Task: estimate the PBE result for Ag3Bi2ScSe6 (space group P-3m1).
Answer: volume per atom 24 Å³ per atom

Q: What does PBEsol give for InGa3As3Sb (space group Amm2)?
A: The bulk modulus B is 59 GPa.

Q: What does PBEsol give for Cs₂Ag₂TiSe₄ (space group P4₂/mcm) (on the lattice of Cs2Ag2TiS4)?
A: The average nearest-neighbor distance ⟨dNN⟩ is 2.692 angstrom and the average distance from the Se site to its 3 nearest neighbors is 2.517 angstrom.

Task: estimate the PBEsol result for In₂SbCl (space group Pmn2₁) (+2% uniaxial strain along [010]).
Answer: largest In–ligand distance in the first coordination shell 3.227 angstrom and average transverse strain -0.500 %

Q: What does r2SCAN give for TiTaCo₃Al₃ (space group Pmm2)?
A: The density of states within about 0.2 eV of the Fermi energy is 0.834 states/eV per atom.

Q: What does r2SCAN give for Li₂FeZrF₈ (space group I4̄)?
A: The net spin moment is 0.3 Bohr magnetons per atom.

Task: estimate the PET-MAD-S 1.6 (machine-learned potential) result for BaAl4 (space group I4/mmm) (at 2 GPa).
Answer: volume per atom 23 Å³ per atom

Q: What does LDA give for Pb2Rh (space group I4/mcm)?
A: The density of states within about 0.2 eV of the Fermi energy is 0.555 states/eV per atom.

Q: What does MACE-MPA-0 (machine-learned potential) give for Hf₄Ru₂BN (space group P3̄m1)?
A: The ΔEf is -0.7 eV/atom.

Q: What does r2SCAN give for Ti2CuNiAl8 (space group P4/mmm)?
A: The net spin moment is 0.1 Bohr magnetons per atom.

Task: estimate the optB88-vdW result for MoReSe₄ (space group Cm).
Answer: density of states within about 0.2 eV of the Fermi energy 0.482 states/eV per atom

Task: estimate the PBE+D3(BJ) result for Ga₄TeSe₂S (space group P3m1).
Answer: hole effective mass (harmonic mean over directions) 0.259 m_e

Q: What does PBEsol give for InAlN₂ (space group P3m1) (+1% uniaxial strain along [0001], other dimensions held) (remark: without LO-TO splitting)?
A: The highest Γ-point phonon frequency is 693 cm^-1.

Task: estimate the r2SCAN result for Sn₃GeSe₄ (space group Imma) (remark: doubtful: the cells may differ in a second way, such as a distortion that only some of them made, so their differences needn't come from the stated change).
Answer: ΔE relative to the P4/mmm configuration -13.12 meV per atom

Q: What does rev-vdW-DF2 give for MnFeB₈ (space group P2/m) (remark: doubtful)?
A: The density of states within about 0.2 eV of the Fermi energy is 0.196 states/eV per atom and the DOS spin polarization near EF is -12.96 %.

Task: estimate the PBE+D3(BJ) result for Be₄I₅Br₃ (space group P1) (at 1 GPa) (remark: doubtful).
Answer: hole effective mass (harmonic mean over directions) 0.992 m_e